DFT results

When AlCpCl2 adsorbed on Al-terminated NiAl(100) is calculated with RPBE//rev-vdW-DF2 (remark: the same calculation in rev-vdW-DF2 missed its lab check on binding energies; an adsorbate's ring lies on the surface, and has nearly left its metal; some starts fell apart, so it may be short-lived), the harmonic Gibbs free energy of adsorption at 10 Pa and 200 °C is -0.30 eV, the harmonic Gibbs free energy of adsorption at 10 Pa and 300 °C is 0.01 eV and the harmonic Gibbs free energy of adsorption at 10 Pa and 400 °C is 0.31 eV.